| formula | case | theory | remark | segregation energy from a substitutional site in bulk RuAl (negative if bound) [eV] |
|---|---|---|---|---|
| Cl substituting for Al at the Σ9 (221)[1-10] symmetric tilt grain boundary in CsCl-type RuAl | substituting for Al 1.2 Å from the boundary plane, one solute atom per 0.80 nm² | r2SCAN | not checked against measurements; the solute relaxes over 1 Å off that site | -0.51 |